Simulation summary

Si(110), with one H on each top Si atom, etch step (*Si)SiF3 + H2O(g) → *SiH + SiF3(OH)(g) (H2O breaking the last Si-Si back bond; once the site has reacted with 2 HF), 1.25 nm² cell / rev-vdW-DF2//r²SCAN+rVV10 (remark: not checked against measurements; may include the relief of strain in an etched pit) / ΔE_rxn with reactants and products at infinite separation -2.12 eV / reaction energy before product desorption (relative to isolated reactants) -2.43 eV / desorption energy of the gas-phase product 0.31 eV
reaction PhMe* + O* → cyclo[C(CH2)CHCHCHCHCH]* + OH* on Mo(110) / optB88-vdW//rev-vdW-DF2 (remark: not checked against measurements) / reaction energy relative to isolated adsorbed species, without coadsorbate interactions 0.45 eV
reaction Ni(EtCp)2* → Ni(cyclo[C(CHCH3)CHCHCHCH])(EtCp)* + H* on Ni(111) / optB88-vdW//rev-vdW-DF2 (remark: this method puts whole depositions too far uphill) / reaction energy relative to isolated adsorbed species, without coadsorbate interactions -1.50 eV
H-transfer step from adsorbed CH₃CHOH to the Ir(111) surface, CH₃CHOH* → CH₃CHO* + H* / RPBE//rev-vdW-DF2 (remark: not checked against measurements) / reaction energy relative to isolated adsorbed species, without coadsorbate interactions 0.10 eV